Computed values

With r2SCAN+U shifted to the HSE06 gap, we obtain for Ni5(PO4)4 [P-1] a refractive index in the long-wavelength limit of 2.34, an electronic dielectric constant of 5.48, a real part of the complex refractive index at 589 nm of 1.67, a long-wavelength birefringence of 0.763, a birefringence at a wavelength of 589 nm of 0.500 and an E_onset (direct absorption, α = 1/μm) of 1.29 eV.

With r²SCAN, we obtain for CsGaMo2O8 [P-3m1] an effective mass of electrons of 4.30 m_e.

Calculations on La5NbN6 [C2/m] with r²SCAN yield an EFG tensor eigenvalue V_zz for Nb of 4.15 ×10²¹ V/m², a quadrupole asymmetry parameter for niobium of 0.14, a magnitude of e²qQ/h at the Nb site of 32.1 MHz and a frequency of the uppermost Nb NQR line of 5.34 MHz.

With r²SCAN, we obtain for YPd14In [P4/mmm] a 4d-projected electron count per Y site in the occupied bands of 1.9, a centroid of the occupied Y 4d PDOS (E_F = 0) of -3.07 eV, a 4d-projected electron count per Pd site in the occupied bands of 9.3, a centroid of the occupied Pd 4d PDOS (E_F = 0) of -2.46 eV, a 5s-projected electron count per In site in the occupied bands of 1.1 and a centroid of the occupied In 5s PDOS (E_F = 0) of -6.45 eV.

With r2SCAN+rVV10, we obtain for Rb2MgGaSb2 [Ibam] an average Bader volume per Rb atom of 31.5 Å^3, an average Bader volume per Mg atom of 8.4 Å^3, an average Bader volume per Ga atom of 22.2 Å^3 and an average Bader volume per Sb atom of 53.1 Å^3.

Calculations on Ru(Se2O5)(SeO4) [Cc] with r²SCAN yield a heat of formation of -0.7 eV/atom.

With r²SCAN, we obtain for Ti2TaPb [P4/mmm] a 6p-projected electron count per Pb site in the occupied bands of 3.0 and a centroid of the occupied Pb 6p PDOS (E_F = 0) of -3.06 eV.

Calculations on ScZr3Zn6 [P2_1/m] with r²SCAN yield a 3d-projected electron count per Sc site in the occupied bands of 2.3, a centroid of the occupied Sc 3d PDOS (E_F = 0) of -1.68 eV, a 4d-projected electron count per Zr site in the occupied bands of 3.6, a centroid of the occupied Zr 4d PDOS (E_F = 0) of -1.72 eV, a 3d-projected electron count per Zn site in the occupied bands of 9.9 and a centroid of the occupied Zn 3d PDOS (E_F = 0) of -7.37 eV.

With r²SCAN, we obtain for Li2HfZrO2N2 [P4/mmm] an EFG tensor eigenvalue V_zz for N of -1.57 ×10²¹ V/m², a quadrupole asymmetry parameter for nitrogen of 0.46, a magnitude of e²qQ/h at the N site of 0.777 MHz and a frequency of the uppermost N NQR line of 0.673 MHz.

Calculations on Li4OCl2 [I4/mmm] with r²SCAN yield a m* of holes parallel to the (001) plane of 3.2 m_e and a hole effective mass along the c axis of 5.8 m_e.

Calculations on Sr2Pt9Al16 [Immm] with r²SCAN yield a free-carrier plasma frequency of 4.18 eV, a Fermi-surface rms average of v_F of 5.88 ×10⁵ m/s, a ρ·λ of 18.4 ×10⁻¹⁶ Ω m², a lowest free-carrier plasma energy of 2.34 eV, a maximum plasma frequency of 5.91 eV and a figure of merit ρλ along the optimal transport axis of 10.3 ×10⁻¹⁶ Ω m².

With r²SCAN, we obtain for VRuAs [F-43m] a 3d-projected electron count per V site in the occupied bands of 3.8, an occupied V 3d band centre relative to the VBM of -1.65 eV, a 4d-projected electron count per Ru site in the occupied bands of 7.4, an occupied Ru 4d band centre relative to the VBM of -2.74 eV, a 4s-projected electron count per As site in the occupied bands of 1.6 and an occupied As 4s band centre relative to the VBM of -11.77 eV.